Simulation summary

[HSE12] Fr2PoCl4Br2 (100) (I4/mmm), 7.7 Å film (remark: doubtful: it includes the strain energy of another functional's geometry): surface energy per unit area = 0.1 J/m^2
[r²SCAN] ZnCuHfMg (110) (F-43m), 6.7 Å film: surface energy per unit area = 1.6 J/m^2